formula  symmetry  method  remark  E_mix (ref. FrSrF3 and FrBaF3, both Pm-3m) [meV per atom]
cubic Fr2BaSrF6  Fm-3m  OFR2  doubtful: the cell and its end members may not have kept one structure  -1.430